With r2SCAN+U+rVV10, we obtain for Cs3NiCl5 in P-1 a Cs 5p PDOS per atom integrated over occupied states of 6.0, a barycentre of the filled part of the Cs 5p band referenced to the valence band edge E_v of -6.24 eV, a Ni 3d PDOS per atom integrated over occupied states of 8.2, a barycentre of the filled part of the Ni 3d band referenced to the valence band edge E_v of -3.39 eV, a Cl 3p PDOS per atom integrated over occupied states of 5.7 and a barycentre of the filled part of the Cl 3p band referenced to the valence band edge E_v of -1.29 eV. Calculations on BrClCsH in Ima2 with r2SCAN+rVV10 yield a band gap pressure coefficient of 199 meV/GPa, a computed band gap volume deformation potential of -2.68 eV, a computed direct-gap volume deformation potential a_V of -2.68 eV and a B of 13.5 GPa. Calculations on InZrSe2 in P-3m1 with r2SCAN+rVV10 yield an average atomic basin volume of indium from Bader analysis of 28.3 Å³, an average atomic basin volume of zirconium from Bader analysis of 13.8 Å³ and an average atomic basin volume of selenium from Bader analysis of 28.9 Å³. With r2SCAN+rVV10, we obtain for C10H6CuN6O8 in P-1 a Cu–O nearest-neighbor distance of 1.95 Å. With r²SCAN, we obtain for Nb3VC2P2 in P3m1 an imaginary part of the interband dielectric function at 3 eV of 15 and an imaginary part of the interband dielectric function at 5 eV of 11. With r2SCAN+rVV10, we obtain for Na2Pb3S4 in C2/m a b-axis hole mass m_h,b of 0.58 mₑ, a m_h* (6° from a) of 0.82 mₑ and a hole effective mass m_h* at 6° from the (001) normal of 3.1 mₑ. With r²SCAN, we obtain for Ga2Pt2YZn in P-3m1 an Y 4d PDOS per atom integrated over occupied states of 2.0, an Y 4d-band center vs. E_F (occupied states) of -2.93 eV, a Pt 5d PDOS per atom integrated over occupied states of 9.0, a Pt 5d-band center vs. E_F (occupied states) of -3.78 eV, a Zn 3d PDOS per atom integrated over occupied states of 10 and a Zn 3d-band center vs. E_F (occupied states) of -7.82 eV. With r2SCAN+rVV10, we obtain for Br2Cl2PdTl2 in Cmmm an energy above the ground-state hull of 10 meV atom⁻¹, a cohesion energy of 2.97 eV atom⁻¹, a volumetric mass density of 5.68 g/cm3 and a formation energy per atom including spin-orbit coupling of -0.815 eV atom⁻¹. Calculations on Cs3PaSn2Te6 in C2/m with r2SCAN+rVV10 yield a Cs 5p PDOS per atom integrated over occupied states of 6.0, a barycentre of the filled part of the Cs 5p band referenced to the valence band edge E_v of -9.05 eV, a Pa 6d PDOS per atom integrated over occupied states of 2.9, a Pa 5f PDOS per atom integrated over occupied states of 1.7, a barycentre of the filled part of the Pa 5f band referenced to the valence band edge E_v of -1.04 eV and a Sn 5s PDOS per atom integrated over occupied states of 1.9. With r2SCAN+rVV10, we obtain for Cu2O4Sb2Se2Sr in I4/mmm a wavelength of the dip in reflectivity of 650 nm and a reflectivity at the dip wavelength of 6 %. Calculations on FeLa2O6Sn in R-3 with r2SCAN+U yield a Néel point of 5.5 K, a mean-field estimate of the ordering temperature of 14 K, a Curie–Weiss θ of -37 K, a magnon energy bandwidth of 3.4 meV, a maximum magnon propagation speed of 2.1 km s⁻¹ and a magnon velocity (minimum) of 0.35 km s⁻¹. With r²SCAN, we obtain for N4NbSc2Ti in P2/m a mean atomic volume of 10.6 Å3/atom.